DFT results

crystal	space group	case	method	remark	²⁷Al isotropic hyperfine coupling constant [MHz]	b(²⁷Al) = (A∥ − A_iso)/2 [MHz]
wurtzite AlN	P63mc	W on Al's site, charge +1, spin 1, about C3v symmetry, nucleus: Al with 4 N at 1.87 to 1.90 Å, 3.19 Å from the atom with the most spin, mean of 6 alike	HSE	the isotropic part lacks core polarization	9.95	0.98
alpha-alumina	-	calcium-hydrogen pair (Ca_Al–H_i), charge +1, spin 1/2, about C1 symmetry, nucleus: Al with 6 O at 1.79 to 2.03 Å, 2.01 Å from the atom with the most spin	r2SCAN on HSE06 geometries	the isotropic part lacks core polarization	-11.9	0.63